DFT-PBE run on CoPtGeSi (Pm), (001) plane strained biaxially by +1.5%, remaining dimensions unchanged finished: mean nearest-neighbor separation = 2.402 Å, distance from germanium to the closest atom in its first coordination shell = 2.404 Å, longest Ge–neighbour distance in the first coordination sphere = 2.899 Å
DFT-PBEsol run on SnGeSi₂O₈ (Imm2), (001) plane strained biaxially by +2%, remaining dimensions unchanged finished: mean nearest-neighbor separation = 1.815 Å, distance from oxygen to the closest atom in its first coordination shell = 1.763 Å, longest O–neighbour distance in the first coordination sphere = 2.050 Å
DFT-PBEsol run on Hf₂TiSe₆ (hafnium titanium selenide), freestanding sheet, uniaxial ΔL/L0 = +2% along the in-plane direction orthogonal to a shortest lattice vector finished: mean nearest-neighbor separation = 2.585 Å, height difference Δz between the highest and lowest atoms = 3.102 Å, distance from selenium to the closest atom in its first coordination shell = 2.562 Å, longest Se–neighbour distance in the first coordination sphere = 2.655 Å, lateral strain ε_lat (in-plane) = -0.386 %
DFT-PBEsol run on Mg6Zn2Te7Se (Imm2), -2.25% biaxial strain in the (001) plane, other dimensions held finished: mean nearest-neighbor separation = 2.657 Å, distance from magnesium to the closest atom in its first coordination shell = 2.574 Å, longest Mg–neighbour distance in the first coordination sphere = 3.036 Å
DFT-PBE run on SbAlNP (R3m), on the lattice of GaAlNP finished: mean nearest-neighbor separation = 2.037 Å, ⟨d⟩ from the Sb site to its 4 NNs = 2.212 Å
DFT-r2SCAN run on GeC (P3m1), (0001) plane strained biaxially by -4.5%, remaining dimensions unchanged finished: mean nearest-neighbor separation = 1.909 Å, distance from germanium to the closest atom in its first coordination shell = 1.908 Å, longest Ge–neighbour distance in the first coordination sphere = 1.953 Å
DFT-PBE run on Ba₃ZrSn₂O₉ (barium zirconium tin oxide) (P-3m1), fixed Sr₃ZrSn₂O₉ cell finished: mean nearest-neighbor separation = 2.228 Å, ⟨d⟩ from the Ba site to its 12 NNs = 2.919 Å
PBE+D3(BJ) run on BaSnF4 (P4/nmm), -2.4% biaxial strain in the (001) plane, other dimensions held finished: mean nearest-neighbor separation = 2.331 Å, distance from tin to the closest atom in its first coordination shell = 2.116 Å, longest Sn–neighbour distance in the first coordination sphere = 2.249 Å
DFT-PBEsol run on PbSe (lead selenide) (Fm-3m), fixed BaSe cell finished: mean nearest-neighbor separation = 3.275 Å, ⟨d⟩ from the Pb site to its 6 NNs = 3.275 Å
DFT-PBE run on Rb₄Au₇Sn₂ intermetallic (R-3m), (11-20) plane strained biaxially by +2.25%, remaining dimensions unchanged finished: mean nearest-neighbor separation = 3.012 Å, distance from gold to the closest atom in its first coordination shell = 2.684 Å, longest Au–neighbour distance in the first coordination sphere = 2.849 Å
DFT-PBEsol run on Zn2PCl, sheet finished: mean nearest-neighbor separation = 2.325 Å, height difference Δz between the highest and lowest atoms = 3.476 Å, lattice parameter a = 3.920 Å, ⟨d⟩ from the Cl site to its 3 NNs = 2.533 Å
DFT-PBEsol run on MgMn₆Sn₆ intermetallic (P6/mmm), (0001) plane strained biaxially by -1.5%, remaining dimensions unchanged finished: mean nearest-neighbor separation = 2.678 Å, distance from manganese to the closest atom in its first coordination shell = 2.641 Å, longest Mn–neighbour distance in the first coordination sphere = 2.719 Å
DFT-PBE run on PtCuAl₂ intermetallic (P4mm), fixed NiCuAl₂ cell finished: mean nearest-neighbor separation = 2.489 Å, ⟨d⟩ from the Pt site to its 10 NNs = 2.616 Å
DFT-PBE run on Li₂TaVO₆ (lithium tantalum vanadium oxide) (P4/m), fixed Li₂TaNbO₆ cell finished: mean nearest-neighbor separation = 2.040 Å, ⟨d⟩ from the V site to its 6 NNs = 1.931 Å
DFT-PBEsol run on Ba₂CdHgSe₄ (barium cadmium mercury selenide) (Pmn2₁), fixed Ba₂CdHgS₄ cell finished: mean nearest-neighbor separation = 2.711 Å, Se-site bond distance averaged over the first neighbor shell = 2.592 Å
DFT-PBE run on BiSbSe₃, freestanding sheet, +1% equibiaxial in-plane strain finished: mean nearest-neighbor separation = 2.869 Å, height difference Δz between the highest and lowest atoms = 6.927 Å, distance from selenium to the closest atom in its first coordination shell = 2.784 Å, longest Se–neighbour distance in the first coordination sphere = 3.079 Å